Calculated properties

trigonal Ba1 N2 Sn2 Tl1 [P-3m1]
functional: r²SCAN+rVV10
mass per unit volume: 7.95 g/cm3
ΔE vs. competing phases: 216 meV/atom
E_coh: 3.68 eV per atom
electronic DOS g(EF): 0.27 per eV per atom

trigonal Cs4 Hf5 O12 [P-3m1]
functional: r²SCAN+rVV10
mass per unit volume: 7.66 g/cm3
ΔE vs. competing phases: 53 meV/atom
E_coh: 6.55 eV per atom

triclinic Al1 Hf2 Mn1 Nb5 O24 Sc3 [P-1]
functional: r2SCAN
mass per unit volume: 5.74 g/cm3
ΔE vs. competing phases: 27 meV/atom
E_coh: 6.90 eV per atom

ThCr2Si2 [I4/mmm]
functional: r2SCAN
mass per unit volume: 7.25 g/cm3
ΔE vs. competing phases: -164 meV/atom
E_coh: 5.02 eV per atom
electronic DOS g(EF): 0.33 per eV per atom
experimental value: density = 7.53 g/cm³ (ThCr2Si2 type, X-ray density, X-ray diffraction)